Calculations on the isolated neutral C–Ge diatomic system (b = 0 trajectory on the lowest electronic state found, as a function of relative translational energy) with scalar-relativistic ωB97M-V (remark: not checked against measurements) yield a r_min at 1 eV of 1.372 Å, a r_min at 3 eV of 1.306 Å, a r_min at 10 eV of 1.173 Å, a r_min at 30 eV of 0.989 Å, a r_min at 100 eV of 0.747 Å and a r_min at 300 eV of 0.546 Å.